TiSi (titanium monosilicide) in Pnma, freestanding [100]-oriented nanowire, 0.42 nm in diameter,, longitudinal transport at 300 K, one 6-atom Ti3Si3 unit per period by RPBE on rescaled r2SCAN geometries (remark: not checked against measurements; partly reconstructed from the ideal cut; gapped, so only thermal carriers conduct and the value is very unsure) → ballistic conductance 0.0068 G₀, specific ballistic conductance G_b/A 0.0038 ×10¹⁵ S/m², bulk-normalized ballistic conductance per area 0.0156, conductivity ratio σ/σ_bulk assuming equal, constant relaxation times 0.0058